[Boltzmann equation in PET-MAD, on a structure that the potential relaxed and DFT didn't] ZnGeN2 (I-42d), temperature: 300: isotropic average of the lattice thermal conductivity κ_l at 300 K from MLP-based BTE calculations = 64.11 W/m-K, largest principal value of the lattice thermal conductivity tensor at 300 K (machine learning interatomic potential, phonon BTE) = 67.49 W/m-K, phonon thermal conductivity κ_ph in the direction where it is lowest, from the Boltzmann equation with an ML potential at 300 K = 62.42 W/m-K, ratio of maximum to minimum directional lattice thermal conductivity at 300 K from the Boltzmann transport equation with a machine learning interatomic potential = 1.08, average lattice thermal conductivity without isotope scattering at 300 K from the Boltzmann transport equation with a machine-learned interatomic potential = 70.70 W/m-K, mean frequency-normalised phonon linewidth at 300 K from MLIP-based Boltzmann transport = 0.61 %
[HSE06 with spin-orbit coupling where it matters, at 300 K] ScSbTe2I2 (C2/m), carriers: electrons: HSE06 electron DOS mass = 1.06 m₀
[DFT (r2SCAN)] CsInSb4 (Pnma): net magnetic moment μ = 0.00 μB per atom
[r²SCAN+rVV10] Au3Sn4SiP6 (I-42m): calculated E_g^dir = 0.50 eV